Relaxed structures from a DFT study of randomly placed Ti atoms on Al sites in IrAl (Pm-3m); 11.8 per 100 lattice sites, or 24% of the Al sites

They can include metastable forms, forms that only their symmetry keeps from distorting, and reference structures, such as a clean host or a free molecule. Many lattices were held, and may come from another functional. Learned potentials proposed many of the starting structures, and made any amorphous part.

A periodic cell (81 Al, 106 Ir and 25 Ti atoms), relaxed in PBEsol with the lattice free:
212
Lattice="-0.0008 -12.8646 5.8526 2.9229 -6.4317 -11.704 14.6221 3.2174 2.9269" pbc="T T T"
Al 4.415 -7.997 -10.243
Ir 2.942 -9.66 -8.829
Ir 5.853 -9.705 -8.815
Ir 2.93 -6.408 -8.758
Ir 5.857 -6.369 -8.766
Ir 8.773 -6.387 -8.78
Ir 11.722 -6.409 -8.801
Al 4.403 -11.318 -7.384
Al 7.328 -8.056 -7.374
Ti 4.427 -8.046 -7.369
Al 10.232 -8.044 -7.363
Al 13.165 -8.033 -7.36
Al 4.385 -14.516 -7.305
Al 7.302 -11.314 -7.345
Al 4.355 -4.799 -7.29
Al 7.284 -4.811 -7.292
Al 10.237 -4.834 -7.318
Al 13.166 -4.827 -7.313
Al 16.105 -4.793 -7.305
Ir 2.907 -12.903 -5.883
Ir 5.854 -12.917 -5.86
Ir 2.954 -9.696 -5.905
Ir 5.864 -9.704 -5.901
Ir 8.776 -9.662 -5.889
Ir 14.615 -9.666 -5.867
Ir 11.701 -9.602 -5.881
Ir 5.838 -6.428 -5.853
Ir 8.757 -6.438 -5.873
Ir 11.691 -6.428 -5.887
Ir 14.631 -6.416 -5.899
Ir 2.941 -19.222 -5.812
Ir 2.911 -16.085 -5.817
Ir 5.841 -16.067 -5.823
Ir 8.766 -12.9 -5.845
Ir 11.695 -12.936 -5.836
Ir 2.901 -6.49 -5.836
Ir 11.695 -3.277 -5.831
Ir 5.848 -3.197 -5.808
Ir 8.768 -3.23 -5.823
Ir 14.608 -3.242 -5.82
Ir 2.909 -3.134 -5.817
Al 13.156 -8.011 -4.453
Al 10.248 -17.661 -4.362
Al 7.323 -17.645 -4.369
Al 4.389 -14.455 -4.369
Al 7.294 -14.478 -4.352
Ti 4.423 -11.282 -4.421
Al 7.346 -11.264 -4.41
Al 10.239 -11.263 -4.395
Ti 13.09 -11.261 -4.382
Ti 16.066 -11.324 -4.424
Al 4.396 -8.092 -4.412
Ti 7.303 -8.069 -4.435
Al 10.234 -8.027 -4.433
Ti 16.091 -8.035 -4.438
Al 10.238 -4.852 -4.389
Al 13.148 -4.856 -4.397
Ti 4.317 -4.827 -4.397
Ti 7.332 -4.842 -4.37
Al 16.092 -4.848 -4.426
Ti 10.309 -1.611 -4.357
Ti 16.056 -1.601 -4.357
Al 4.385 -17.639 -4.329
Ti 10.224 -14.5 -4.336
Al 13.162 -14.502 -4.344
Ti 1.38 -4.821 -4.313
Al 13.167 -1.619 -4.332
Ir 11.702 -9.556 -2.951
Ir 14.61 -9.612 -2.962
Ir 14.611 -6.46 -2.962
Ir 5.843 -16.056 -2.885
Ir 8.759 -16.086 -2.884
Ir 11.697 -16.108 -2.89
Ir 14.61 -16.055 -2.883
Ir 2.909 -16.038 -2.892
Ir 8.783 -12.856 -2.907
Ir 11.707 -12.916 -2.892
Ir 14.595 -12.893 -2.892
Ir 2.927 -12.823 -2.925
Ir 5.878 -12.839 -2.911
Ir 2.937 -9.707 -2.934
Ir 5.865 -9.669 -2.944
Ir 8.789 -9.622 -2.947
Ir 2.906 -6.541 -2.942
Ir 5.825 -6.474 -2.94
Ir 8.754 -6.467 -2.938
Ir 11.683 -6.446 -2.942
Ir 11.702 -3.296 -2.908
Ir 14.621 -3.295 -2.901
Ir 5.832 -3.223 -2.904
Ir 8.764 -3.241 -2.914
Ir 2.915 -3.119 -2.919
Al 1.464 -11.248 -1.465
Al 4.414 -11.244 -1.454
Al 7.339 -11.218 -1.463
Ti 10.278 -11.222 -1.477
Al 13.152 -11.203 -1.465
Al 1.45 -8.129 -1.467
Al 4.388 -8.092 -1.472
Al 7.308 -8.054 -1.47
Al 10.228 -8.026 -1.471
Al 13.15 -8.013 -1.487
Al 16.085 -8.044 -1.491
Al 7.28 -4.858 -1.451
Al 10.22 -4.871 -1.466
Al 13.14 -4.89 -1.455
Ti 16.08 -4.924 -1.485
Al 1.434 -4.84 -1.464
Al 10.261 -1.61 -1.452
Al 13.149 -1.604 -1.474
Al 10.243 -14.48 -1.412
Al 13.138 -14.494 -1.393
Al 16.06 -14.458 -1.418
Ti 4.4 -14.426 -1.435
Al 7.335 -14.45 -1.429
Ti 16.043 -11.238 -1.424
Ti 4.31 -4.87 -1.435
Al 7.328 -1.579 -1.445
Al 1.482 -1.512 -1.443
Ti 4.396 -1.539 -1.424
Ir 2.936 -12.779 0.008
Ir 5.878 -12.782 0.018
Ir 8.798 -12.827 0.016
Ir 11.723 -12.835 0.015
Ir 14.595 -12.837 0.031
Ir 2.927 -9.676 -0.001
Ir 5.863 -9.639 -0.004
Ir 8.79 -9.608 -0.007
Ir 11.71 -9.573 -0.009
Ir 14.612 -9.576 -0.007
Ir 2.89 -6.54 -0.021
Ir 5.826 -6.498 -0.01
Ir 8.756 -6.462 -0.008
Ir 11.683 -6.459 0.001
Ir 14.605 -6.486 0
Ir 5.823 -3.254 -0.014
Ir 8.772 -3.253 -0.013
Ir 11.698 -3.29 -0.007
Ir 14.619 -3.346 -0.003
Ir 2.914 -3.2 -0.017
Ir 8.806 0.038 -0.008
Ir 2.94 0.086 0.04
Ir 5.859 0.074 0.02
Ir 11.72 0.067 0.002
Ir 14.636 0.136 0.012
Al 4.371 -8.073 1.444
Al 10.232 -8.029 1.442
Al 1.461 -4.876 1.422
Al 4.366 -4.888 1.447
Al 7.306 -4.857 1.448
Al 10.21 -4.866 1.448
Al 10.268 -1.618 1.441
Ti 13.177 -1.617 1.387
Al 1.471 -14.38 1.459
Al 4.39 -14.404 1.49
Ti 7.304 -14.438 1.494
Al 1.469 -11.23 1.461
Al 4.41 -11.216 1.472
Al 7.353 -11.209 1.467
Al 10.259 -11.221 1.457
Al 13.153 -11.195 1.464
Al 16.061 -11.202 1.488
Al 1.443 -8.112 1.463
Al 7.308 -8.044 1.461
Al 13.142 -8.02 1.479
Al 13.126 -4.881 1.476
Al 4.385 -1.6 1.476
Ti 7.32 -1.595 1.457
Al 10.235 1.639 1.462
Ti 13.163 1.703 1.483
Ir 2.936 -12.768 2.942
Ir 5.867 -12.779 2.944
Ir 8.804 -12.822 2.931
Ir 11.717 -12.788 2.94
Ir 2.92 -9.657 2.933
Ir 5.845 -9.616 2.924
Ir 8.785 -9.605 2.916
Ir 11.698 -9.592 2.92
Ir 14.622 -9.576 2.925
Ir 2.907 -6.529 2.903
Ir 5.836 -6.491 2.914
Ir 8.765 -6.477 2.925
Ir 11.674 -6.474 2.935
Ir 14.61 -6.48 2.932
Ir 5.847 -3.275 2.893
Ir 11.687 -3.281 2.915
Ir 14.609 -3.322 2.907
Ir 8.785 -3.239 2.907
Ir 11.72 0.055 2.901
Ir 14.631 0.067 2.909
Ir 14.62 -12.777 2.954
Ti 13.174 -1.629 4.305
Al 1.468 -11.227 4.423
Al 4.383 -11.206 4.409
Ti 7.332 -11.201 4.403
Al 10.258 -11.208 4.374
Al 13.171 -11.172 4.393
Al 4.384 -8.061 4.392
Al 7.3 -8.055 4.39
Al 10.216 -8.052 4.383
Al 13.149 -8.041 4.397
Ti 7.326 -4.863 4.382
Al 10.224 -4.862 4.396
Al 13.131 -4.875 4.374
Ir 14.607 -3.295 5.829
Ir 5.838 -9.623 5.875
Ir 8.783 -9.633 5.866
Ir 11.687 -9.603 5.857
Ir 14.634 -9.566 5.864
Ir 11.669 -6.498 5.872
Ir 14.613 -6.48 5.862
Al 13.149 -8.038 7.356

A periodic cell (81 Al, 106 Ir and 25 Ti atoms), relaxed in PBEsol with the lattice free:
212
Lattice="-2.9294 12.8306 5.8562 2.9326 -6.4155 11.7151 14.6493 3.2067 0.0029" pbc="T T T"
Ti 1.483 1.564 1.485
Al 4.436 1.555 1.487
Al 7.315 1.594 1.477
Ti 10.203 1.645 1.467
Al 7.305 4.782 1.485
Al 10.23 4.793 1.491
Al 13.162 4.786 1.496
Ir 2.943 -0.031 2.946
Ir 5.885 -0.03 2.941
Ir 11.701 3.212 2.95
Ir -0.011 6.362 2.949
Ir 2.913 6.386 2.931
Ir 5.841 6.372 2.938
Ir 8.77 6.38 2.942
Ir 0.001 3.143 2.968
Ir 2.948 3.128 2.959
Ir 5.86 3.157 2.961
Ir 8.768 3.211 2.954
Ir 14.649 3.199 2.958
Ir 11.702 6.357 2.96
Ti 4.375 8.037 4.317
Al 1.459 -1.619 4.382
Al 4.405 -1.609 4.385
Al 1.461 1.564 4.418
Al 4.412 1.551 4.402
Al 7.326 1.587 4.406
Al 10.236 1.586 4.399
Al 13.164 1.599 4.409
Ti 1.505 4.788 4.434
Al 4.393 4.796 4.421
Al 7.305 4.811 4.407
Al 10.228 4.802 4.424
Al 13.173 4.786 4.429
Al 7.328 7.997 4.381
Al 10.244 7.985 4.396
Ti 13.164 7.954 4.437
Ti -1.471 8.057 4.412
Al 1.439 8.053 4.365
Al 10.262 11.243 4.366
Al 7.36 11.254 4.354
Ir 14.642 0.025 5.847
Ir 5.878 9.639 5.811
Ir 8.808 9.605 5.849
Ir 0.002 9.732 5.814
Ir 2.931 9.7 5.814
Ir 2.952 12.85 5.838
Ir 0.017 12.853 5.839
Ir 5.884 12.861 5.841
Ir 11.711 12.943 5.82
Ir 2.931 -0.065 5.867
Ir 5.874 -0.056 5.869
Ir 8.779 -0.026 5.856
Ir 11.707 0.013 5.854
Ir 0.018 3.135 5.894
Ir 2.927 3.107 5.893
Ir 5.845 3.177 5.887
Ir 8.773 3.174 5.862
Ir 11.692 3.173 5.862
Ir 14.648 3.152 5.862
Ir 0.003 6.433 5.851
Ir 5.834 6.435 5.869
Ir 8.785 6.407 5.871
Ir 11.704 6.361 5.9
Ir 2.921 6.486 5.866
Ir 11.74 9.588 5.856
Ir 8.802 12.897 5.856
Ti 4.409 -1.665 7.299
Al 1.451 -1.632 7.32
Al 7.351 -1.641 7.322
Al 10.248 -1.594 7.323
Ti 4.415 1.537 7.326
Al 7.327 1.584 7.337
Al 10.222 1.587 7.323
Al 13.164 1.589 7.323
Ti 4.317 4.815 7.342
Ti 7.332 4.813 7.322
Al 10.238 4.763 7.349
Al 7.355 8.027 7.318
Al 10.268 8.009 7.341
Al -1.453 8.096 7.285
Al 1.453 8.116 7.277
Ti 4.411 8.108 7.318
Al 4.407 11.247 7.287
Ti 7.319 11.23 7.279
Ti 10.298 11.245 7.269
Al -1.454 11.276 7.296
Al 1.481 11.272 7.301
Ti 10.268 14.494 7.321
Al 1.465 1.51 7.356
Ti 13.183 4.738 7.351
Al 1.444 4.807 7.353
Al 13.205 7.992 7.351
Ir 2.915 -3.221 8.792
Ir 5.879 -3.237 8.795
Ir 8.803 -3.211 8.785
Ir 2.945 -0.099 8.819
Ir 5.857 -0.074 8.808
Ir 8.766 -0.035 8.791
Ir 11.699 -0.002 8.779
Ir 14.637 0.002 8.783
Ir 2.921 3.118 8.804
Ir 11.7 3.143 8.804
Ir 14.651 3.109 8.812
Ir 5.84 3.187 8.805
Ir 8.767 3.177 8.811
Ir 14.669 6.343 8.809
Ir 8.805 6.404 8.801
Ir 11.728 6.361 8.804
Ir 0.007 6.512 8.755
Ir 2.926 6.54 8.759
Ir 5.856 6.455 8.772
Ir -0.002 9.699 8.757
Ir 2.94 9.691 8.768
Ir 5.892 9.659 8.776
Ir 8.81 9.661 8.776
Ir 11.746 9.675 8.774
Ir 5.871 12.826 8.781
Ir 8.79 12.854 8.757
Ir 11.709 12.881 8.759
Al 4.396 -4.801 10.242
Ti 13.163 -1.586 10.24
Al 16.098 -1.595 10.244
Ti 1.5 4.864 10.239
Al 4.384 4.851 10.23
Al 7.361 8.049 10.238
Ti 13.221 8.034 10.232
Al 1.442 8.099 10.21
Al 4.415 8.077 10.233
Al 4.422 11.215 10.244
Al 10.264 11.255 10.238
Al 13.18 11.269 10.217
Ti 4.421 -1.695 10.312
Al 7.354 -1.649 10.275
Al 10.232 -1.603 10.255
Al 1.444 1.521 10.281
Al 16.095 1.542 10.291
Ti 4.39 1.551 10.329
Al 7.312 1.569 10.286
Ti 10.223 1.564 10.29
Al 13.166 1.56 10.278
Al 7.329 4.826 10.261
Al 10.265 4.784 10.272
Al 13.189 4.755 10.284
Ti 10.278 8.042 10.255
Al 7.349 11.247 10.256
Ir 2.925 -6.375 11.693
Ir 2.916 -3.266 11.744
Ir 5.894 -3.281 11.743
Ir 8.797 -3.243 11.734
Ir 11.7 -3.189 11.716
Ir 14.642 -3.171 11.707
Ir 2.935 -0.123 11.744
Ir 5.864 -0.085 11.737
Ir 8.769 -0.057 11.749
Ir 11.698 -0.024 11.744
Ir 14.636 -0.035 11.744
Ir 2.923 3.207 11.702
Ir 5.845 3.238 11.715
Ir 8.775 3.206 11.728
Ir 11.711 3.16 11.739
Ir 8.82 6.437 11.709
Ir 11.75 6.39 11.708
Ir 14.664 6.4 11.7
Ir 0.005 6.523 11.679
Ir 5.879 6.49 11.689
Ir 2.935 6.556 11.677
Ir -0.011 9.64 11.7
Ir 2.95 9.635 11.695
Ir 5.889 9.642 11.699
Ir 8.809 9.665 11.711
Ir 11.738 9.691 11.697
Ir 14.642 3.115 11.753
Al 1.447 4.878 13.142
Ti 4.348 4.895 13.12
Al 13.199 8.053 13.135
Al 4.405 -1.687 13.224
Al 7.33 -1.667 13.228
Al 16.1 1.548 13.231
Ti 1.461 1.586 13.164
Al 4.401 1.591 13.197
Al 7.316 1.613 13.168
Al 10.23 1.587 13.213
Al 13.168 1.564 13.211
Al 10.29 4.819 13.184
Al 13.192 4.791 13.196
Ti 7.36 4.86 13.18
Al 7.355 8.044 13.158
Al 10.285 8.044 13.163
Al 1.468 8.061 13.168
Al 4.433 8.053 13.163
Al 10.246 11.254 13.155
Al 13.172 11.262 13.162
Ir 8.8 3.232 14.634
Ir 2.931 3.259 14.603
Ir 5.846 3.271 14.611
Ir -0.005 6.489 14.612
Ir 2.941 6.496 14.623
Ir 5.881 6.48 14.622
Ir 8.813 6.474 14.635
Ir 11.743 6.459 14.633
Ir 14.665 6.472 14.615
Ir 8.787 9.652 14.627
Ir 11.72 9.674 14.611
Ir 11.729 3.179 14.654
Ir 14.661 3.167 14.675
Al 1.474 4.877 16.046
Al 7.345 4.845 16.081
Al 4.406 4.873 16.058
Al 4.427 8.02 16.111
Al 7.345 8.048 16.097
Al 10.268 8.07 16.079
Al 13.181 8.078 16.056

A periodic cell (81 Al, 106 Ir and 25 Ti atoms), relaxed in PBEsol with the lattice free:
212
Lattice="0.0012 -5.8491 11.7071 -9.6582 8.7768 5.8542 -12.8749 -8.7737 -2.9281" pbc="T T T"
Ti -14.464 -7.363 -1.455
Al -11.234 -7.311 -1.441
Ir -12.841 -8.783 0.011
Ir -16.099 -5.861 0.007
Ir -12.88 -5.837 0
Ir -9.587 -5.845 0.015
Ir -9.612 -2.917 0.011
Ir -6.445 -2.897 -0.002
Al -14.5 -1.445 1.445
Al -14.481 -7.332 1.451
Al -11.233 -7.309 1.462
Al -17.719 -4.375 1.46
Al -14.49 -4.368 1.457
Ti -11.233 -4.376 1.465
Al -8.009 -4.366 1.465
Al -4.847 -4.368 1.453
Al -11.258 -1.466 1.47
Al -8.038 -1.452 1.476
Al -4.841 -1.458 1.459
Al -1.618 -1.473 1.477
Ti -4.828 1.446 1.497
Ir -12.87 -8.779 2.926
Ir -9.61 -8.776 2.925
Ir -16.098 -5.861 2.917
Ir -12.898 -5.852 2.915
Ir -9.6 -5.841 2.932
Ir -6.411 -5.846 2.925
Ir -19.302 -2.905 2.929
Ir -16.093 -2.914 2.914
Ir -12.919 -2.92 2.912
Ir -9.616 -2.931 2.94
Ir -6.41 -2.896 2.937
Ir -3.259 -2.913 2.928
Ir -22.51 -0.013 2.929
Ir -19.279 -0.007 2.925
Ir -16.113 -0.004 2.917
Ir -12.893 -0.006 2.919
Ir -9.672 -0.011 2.935
Ir -6.445 0.006 2.928
Ir -3.236 -0.012 2.94
Ir -9.691 2.936 2.935
Ir -6.444 2.923 2.918
Al -11.243 -10.251 4.391
Al -14.483 -10.244 4.385
Ti -14.486 -7.334 4.392
Ti -11.234 -7.346 4.384
Al -8.021 -7.309 4.39
Ti -17.689 -4.351 4.386
Al -14.508 -4.384 4.381
Ti -11.295 -4.35 4.418
Ti -7.976 -4.378 4.397
Al -4.832 -4.379 4.398
Al -14.504 -1.458 4.388
Al -11.288 -1.46 4.388
Al -8.051 -1.453 4.406
Al -4.842 -1.474 4.418
Al -1.604 -1.491 4.377
Al -20.893 -1.446 4.402
Al -17.678 -1.448 4.4
Al -17.688 1.453 4.395
Ti -14.521 1.463 4.371
Al -11.29 1.454 4.393
Al -8.064 1.462 4.39
Al -4.843 1.458 4.4
Al -14.515 4.4 4.391
Ti -11.308 4.41 4.374
Ti -8.043 4.415 4.382
Ir -16.095 -5.864 5.849
Ir -12.895 -5.86 5.845
Ir -9.628 -5.833 5.836
Ir -9.631 -2.929 5.847
Ir -6.442 -0.001 5.844
Ir -3.21 -0.009 5.843
Ir -6.431 2.924 5.846
Ir -12.912 5.864 5.85
Ir -12.88 -11.696 5.862
Ir -16.086 -8.783 5.851
Ir -12.867 -8.78 5.861
Ir -9.617 -8.774 5.856
Ir -6.415 -5.845 5.876
Ir -19.289 -2.912 5.854
Ir -16.083 -2.921 5.861
Ir -12.926 -2.919 5.855
Ir -6.421 -2.909 5.879
Ir -3.226 -2.917 5.856
Ir -0.012 -2.921 5.856
Ir -19.273 0 5.859
Ir -16.101 -0.006 5.854
Ir -12.913 0.007 5.852
Ir -9.668 0.006 5.858
Ir -16.101 2.93 5.855
Ir -12.918 2.937 5.853
Ir -9.667 2.94 5.853
Ir -9.647 5.864 5.854
Al -14.481 -10.246 7.333
Al -11.227 -10.246 7.306
Al -17.711 -7.324 7.3
Al -14.489 -7.328 7.332
Al -11.241 -7.315 7.307
Al -8.036 -7.299 7.305
Al -4.837 -7.302 7.317
Al -17.698 -4.384 7.317
Al -14.495 -4.385 7.325
Al -11.274 -4.394 7.322
Al -8.041 -4.374 7.335
Al -4.815 -4.377 7.314
Al -1.621 -4.383 7.321
Al -20.888 -1.459 7.338
Al -17.685 -1.464 7.31
Al -14.496 -1.458 7.327
Ti -11.277 -1.452 7.315
Al -4.817 -1.476 7.33
Al -8.055 -1.449 7.315
Ti -4.825 1.411 7.305
Al -17.67 1.456 7.322
Al -14.506 1.456 7.316
Al -11.299 1.468 7.304
Al -8.037 1.461 7.312
Al -8.033 4.393 7.31
Ti -11.279 4.402 7.359
Ir -12.882 -11.695 8.798
Ir -9.592 -11.701 8.782
Ir -16.119 -8.782 8.765
Ir -12.856 -8.788 8.783
Ir -9.61 -8.763 8.779
Ir -6.458 -8.756 8.777
Ir -16.101 -5.865 8.763
Ir -12.878 -5.868 8.764
Ir -3.216 -5.862 8.786
Ir -19.269 -5.849 8.775
Ir -9.657 -5.846 8.766
Ir -6.452 -5.845 8.783
Ir -19.26 -2.918 8.78
Ir -16.096 -2.922 8.778
Ir -12.896 -2.932 8.78
Ir -9.683 -2.917 8.773
Ir -6.443 -2.92 8.786
Ir -3.199 -2.92 8.792
Ir -16.092 0 8.776
Ir -12.927 0.004 8.778
Ir -9.646 0.022 8.78
Ir -6.438 -0.005 8.775
Ir -12.94 2.929 8.77
Ir -9.645 2.92 8.776
Ir -6.418 2.916 8.769
Ir -9.644 5.865 8.779
Ti -11.204 -10.233 10.216
Al -17.676 -7.315 10.231
Al -14.497 -7.305 10.233
Al -11.26 -7.313 10.232
Al -8.053 -7.29 10.237
Al -4.852 -7.313 10.228
Ti -20.896 -4.381 10.248
Al -17.684 -4.394 10.229
Ti -14.497 -4.403 10.247
Al -11.279 -4.403 10.235
Al -8.06 -4.384 10.238
Ti -4.827 -4.391 10.196
Al -1.607 -4.401 10.239
Al -14.501 -1.465 10.24
Al -11.285 -1.455 10.239
Al -4.843 -1.466 10.241
Al -17.676 -1.449 10.237
Ti -11.299 1.471 10.226
Ti -8.042 4.394 10.231
Ti -14.51 -10.185 10.251
Al -8.024 -10.222 10.253
Ti -8.068 -1.455 10.253
Al -14.507 1.469 10.256
Al -8.041 1.468 10.269
Al -11.283 4.396 10.252
Ir -16.121 -8.768 11.709
Ir -12.874 -8.776 11.698
Ir -16.113 -5.859 11.707
Ir -12.872 -5.872 11.701
Ir -9.666 -5.86 11.7
Ir -3.235 -5.859 11.719
Ir -19.269 -5.847 11.693
Ir -6.451 -5.834 11.711
Ir -19.255 -2.923 11.702
Ir -16.122 -2.925 11.706
Ir -12.872 -2.937 11.709
Ir -9.696 -2.918 11.708
Ir -6.433 -2.932 11.722
Ir -3.219 -2.945 11.721
Ir -16.102 0.008 11.704
Ir -12.915 -0.001 11.701
Ir -9.68 0.021 11.716
Ir -6.418 0.001 11.71
Ir -12.908 2.928 11.708
Ir -9.686 2.939 11.715
Al -17.709 -7.319 13.178
Ti -20.906 -4.391 13.195
Al -17.697 -4.397 13.164
Al -14.495 -4.398 13.158
Al -11.282 -4.407 13.166
Ti -8.09 -4.392 13.167
Ti -14.514 -1.466 13.169
Al -4.827 -1.461 13.171
Al -17.687 -1.442 13.178
Al -11.288 -1.447 13.157
Al -8.058 -1.444 13.168
Al -11.304 1.463 13.161
Al -8.037 1.476 13.158
Ir -16.129 -2.923 14.626
Ir -12.884 -2.928 14.627
Ir -12.911 0.011 14.63
Ir -9.669 0.012 14.636
Ir -6.413 0.017 14.626
Ir -9.672 2.924 14.627
Al -11.268 1.469 16.107
Al -8.029 1.48 16.07
